AbA-BcB-AbA-BaB-AcA-stacked 5-layer WS₂, anion positions in capital letters, lowest atomic plane first | rev-vdW-DF2 with spin-orbit coupling (remark: not checked against measurements) | electrostatic potential offset of layer 2 relative to layer 1 (averaged over each layer's atoms, layers labelled from the bottom) -50.8 mV | electrostatic potential offset of layer 3 relative to layer 2 (averaged over each layer's atoms, layers labelled from the bottom) 59.1 mV | electrostatic potential offset of layer 4 relative to layer 3 (averaged over each layer's atoms, layers labelled from the bottom) -0.1 mV | electrostatic potential offset of layer 5 relative to layer 4 (averaged over each layer's atoms, layers labelled from the bottom) -67.7 mV
5-layer stack of WSe2 in AbA CaC AbA CaC AcA stacking, anion positions in capital letters, lowest atomic plane first | DFT-LDA (remark: not checked against measurements) | electrostatic potential offset of layer 2 relative to layer 1 (averaged over each layer's atoms, layers labelled from the bottom) 75.9 mV | electrostatic potential offset of layer 3 relative to layer 2 (averaged over each layer's atoms, layers labelled from the bottom) -60.9 mV | electrostatic potential offset of layer 4 relative to layer 3 (averaged over each layer's atoms, layers labelled from the bottom) 61.8 mV | electrostatic potential offset of layer 5 relative to layer 4 (averaged over each layer's atoms, layers labelled from the bottom) -12.1 mV
a 4-layer stack of H-MoTe2 in AbA BaB AbA BaB stacking, sites lettered from the bottom, anions in capitals | HSE06 on r2SCAN+rVV10 geometries (remark: not checked against measurements) | electrostatic potential offset of layer 2 relative to layer 1 (averaged over each layer's atoms, layers labelled from the bottom) 8.3 mV | electrostatic potential offset of layer 3 relative to layer 2 (averaged over each layer's atoms, layers labelled from the bottom) 0.0 mV | electrostatic potential offset of layer 4 relative to layer 3 (averaged over each layer's atoms, layers labelled from the bottom) -8.3 mV
a 4-layer stack of MoS2 in AbA BcB CaC AcA stacking, sites lettered from the bottom, anions in capitals | optB86b-vdW (remark: not checked against measurements) | electrostatic potential offset of layer 2 relative to layer 1 (averaged over each layer's atoms, layers labelled from the bottom) -50.3 mV | electrostatic potential offset of layer 3 relative to layer 2 (averaged over each layer's atoms, layers labelled from the bottom) -59.5 mV | electrostatic potential offset of layer 4 relative to layer 3 (averaged over each layer's atoms, layers labelled from the bottom) -9.2 mV
4-layer stack of BN in Ab Bc Cb Bc stacking, anion positions in capital letters, lowest atomic plane first | optB86b-vdW (remark: not checked against measurements) | electrostatic potential offset of layer 2 relative to layer 1 (averaged over each layer's atoms, layers labelled from the bottom) 161.4 mV | electrostatic potential offset of layer 3 relative to layer 2 (averaged over each layer's atoms, layers labelled from the bottom) 4.8 mV | electrostatic potential offset of layer 4 relative to layer 3 (averaged over each layer's atoms, layers labelled from the bottom) -23.6 mV
few-layer MoSe₂ (N = 3, stacking order AbA BcB CbC), anion positions in capital letters, lowest atomic plane first | rev-vdW-DF2 (remark: not checked against measurements) | electrostatic potential offset of layer 2 relative to layer 1 (averaged over each layer's atoms, layers labelled from the bottom) -42.4 mV | electrostatic potential offset of layer 3 relative to layer 2 (averaged over each layer's atoms, layers labelled from the bottom) -11.5 mV
a 4-layer stack of InSe in AbbA BccB CbbC AccA stacking, sites lettered from the bottom, anions in capitals | rev-vdW-DF2 (remark: not checked against measurements) | electrostatic potential offset of layer 2 relative to layer 1 (averaged over each layer's atoms, layers labelled from the bottom) 8.4 mV | electrostatic potential offset of layer 3 relative to layer 2 (averaged over each layer's atoms, layers labelled from the bottom) 0.0 mV | electrostatic potential offset of layer 4 relative to layer 3 (averaged over each layer's atoms, layers labelled from the bottom) -8.4 mV
4-layer stack of MoSi2N4 in AbBcBbA BcCaCcB CaAbAaC AbBcBbA stacking, anion positions in capital letters, lowest atomic plane first | rev-vdW-DF2 (remark: not checked against measurements) | electrostatic potential offset of layer 2 relative to layer 1 (averaged over each layer's atoms, layers labelled from the bottom) 137.3 mV | electrostatic potential offset of layer 3 relative to layer 2 (averaged over each layer's atoms, layers labelled from the bottom) 137.4 mV | electrostatic potential offset of layer 4 relative to layer 3 (averaged over each layer's atoms, layers labelled from the bottom) 132.9 mV